First-principles data

[HSE06] m-HfO2, Zr_Hf–H_i center, spin-polarized, total moment 0 μB at charge state +1 and 1 μB at charge state 0 (remark: one charge is never the lowest (negative U); from an extrapolated curve; such values missed their lab check): lattice relaxation energy in charge state 0, starting from the relaxed structure of charge state +1 = 0.77 eV, SHR in charge state 0, from the geometry of charge state +1 = 17
[HISS] beta-Si3N4, Os_Si, M_tot = 2 μ_B at q = -4, M_tot = 1 μ_B at q = -5, metastable state at q = -5 (remark: one charge is never the lowest (negative U); the spin is unsure; an unsure charge correction; such values missed their lab check): lattice relaxation energy in charge state -4, starting from the relaxed structure of charge state -5 = 0.86 eV, SHR in charge state -4, from the geometry of charge state -5 = 18, ħΩ (charge -4, -4/-5 configuration coordinate) = 40 meV, lattice relaxation energy in charge state -5, starting from the relaxed structure of charge state -4 = 0.92 eV, SHR in charge state -5, from the geometry of charge state -4 = 18, ħΩ (charge -5, -4/-5 configuration coordinate) = 43 meV
[HSE06] α-quartz SiO2 (space group P3221), interstitial C, net spin 1 μB at charge -1 and 0 μB at charge -2 (remark: such values missed their lab check): lattice relaxation energy in charge state -1, starting from the relaxed structure of charge state -2 = 1.36 eV, SHR in charge state -1, from the geometry of charge state -2 = 25, ħΩ (charge -1, -1/-2 configuration coordinate) = 47 meV, lattice relaxation energy in charge state -2, starting from the relaxed structure of charge state -1 = 1.39 eV, SHR in charge state -2, from the geometry of charge state -1 = 23, ħΩ (charge -2, -1/-2 configuration coordinate) = 51 meV